Calculated properties

HSE06@PBE run on BiSbSeTe2 in C2/m, No. 12, two-dimensional (2D) nanosheet, layer count 2 finished: theoretical smallest direct gap = 0.758 eV
DFT-LDA run on W2NbTaAs8 in Cm, No. 8 finished: density of states within about 0.4 eV of the Fermi level = 0.346 states/eV per atom
GGA-PBEsol run on S-phase Al2CuMg, (001) slab, t_film = 14.2 Å finished: work function = 4.29 eV
GGA-PBE run on GeAsSe, sheet finished: electron affinity = 3.72 eV
r²SCAN run on ZnMgO2 in P3m1, No. 156 finished: elastic constant C44 = 47.20 GPa, Poisson's ratio (Hill average) = 0.348, longitudinal speed of sound in a polycrystal = 6.811 km/s, transverse speed of sound in a polycrystal = 3.292 km/s, elastic Debye temperature = 483.7 K
DFT-LDA run on LiZrSiP in P4/nmm, (100) surface, 5.3 Å film finished: mean distance to the nearest neighbour = 2.474 Å, distance between the film's outermost nuclei = 4.657 Å, shortest distance between two atoms = 2.376 Å
MS2 run on Sc3InN in P4/mmm, O substituting for N, under -0.5% of biaxial strain in the (001) plane, 25% O finished: density of states within about 0.4 eV of the Fermi level = 0.505 states/eV per atom
TPSS run on Sn3Si5C4Ge4 in P3m1, neutral Ge vacancy (site 4 of 4), 48-atom cell, from the pure elements (remark: doubtful: it includes the strain energy of another functional's geometry) finished: formation energy = -2.13 eV
HSE06@PBE run on wurtzite AlP in P63mc, (10-10) surface, 13.4 Å film finished: electron affinity = 3.68 eV
r2SCAN+D3(BJ)-ATM run on Sc2YN3, (110) thin film, approx. thickness: 9 Å, orientation: {100} (parent cubic basis) finished: electron affinity = 2.82 eV
WC run on romarchite (SnO), two-dimensional (2D) nanosheet, 1L finished: ionization potential = 5.37 eV [experiment: SnO (P4/nmm): ionisation energy = 4.65 eV (film, p-type, measured in air, photoelectron spectroscopy in air)]
optB88-vdW run on NbSe2 in P6_3/mmc, No. 194, two-dimensional (2D) nanosheet, layer count 4 finished: cleavage energy = 0.44 J/m2